{"formula": "Al2CTe", "sg": "I-42d", "xc": "MACE-MPA-0 (machine-learned potential)", "polycrystalline shear modulus in the Voigt-Reuss-Hill approximation [GPa]": 42.06, "E_Hill [GPa]": 108.0, "elastic tensor component C11 [GPa]": 137.1, "elastic tensor component C12 [GPa]": 56.92, "elastic tensor component C13 [GPa]": 69.29, "elastic tensor component C33 [GPa]": 94.13}